First-principles data

La6Sb3AsP2 (space group C2/m)
functional: r2SCAN+rVV10
number of electrons in occupied 5d states per La atom: 1.9
number of electrons in occupied 4f states per La atom: 0.2
occupied La 4f band center relative to the Fermi level: -1.22 eV
number of electrons in occupied 5s states per Sb atom: 1.5
occupied Sb 5s band center relative to the Fermi level: -8.29 eV
number of electrons in occupied 5p states per Sb atom: 3.8

Mn2HfTaO8 (space group Cmmm, no. 65)
functional: r2SCAN+U
number of electrons in occupied 3d states per Mn atom: 4.8
occupied Mn 3d band center relative to the Fermi level: -4.72 eV
number of electrons in occupied 5d states per Hf atom: 1.7
occupied Hf 5d band center relative to the Fermi level: -4.86 eV
number of electrons in occupied 5d states per Ta atom: 2.3
occupied Ta 5d band center relative to the Fermi level: -5.26 eV